PBEsol gives a substitutional W impurity at the Zr site in Hf1 N1 Sc1 Zr2 (space group #10) (substitution level 1/12) a DOS within ~0.4 eV of EF of 0.904 states/eV per atom.